Calculations on a Cl atom (bonded to Hf of the surface) of reacted SiMe2Cl2 (split into C2H6ClSi (on O) and Cl (on Hf)) on amorphous HfO₂ with 6.7 OH groups/nm² (coverage 0.84 per nm²) with HSE06 ΔSCF on r2SCAN+rVV10 geometries (remark: its lab check passed, but had no case like this; one small patch, and a learned potential made the glass; other products may be lower) yield an E_B(Cl 2p3/2) (adsorbate-free surface E_vac = 0, calibrated to one experimental line) of 202.85 eV.